Computed values

the reaction Ta(HBr)(NH)Br* → Ta(NH)Br* + HBr* on N-terminated ε-TaN(10-11) was studied in RPBE//rev-vdW-DF2 (remark: this method puts whole depositions too far uphill), where its reaction energy for separately adsorbed reactants and products equals -0.49 eV.
the gas-phase reaction MoO2Br2 + Si(OH)(NH2)3 → MoO2(OSi(NH2)3)Br + HBr (second reactant: a molecular model of a silanol on nitride; surface modeled: silicon nitride) was studied in ωB97X-D3(BJ), where its newly formed H–Br bond distance in product 2 equals 1.42 Å and its Mayer bond order between the newly bonded H and Br atoms in the second product equals 0.99.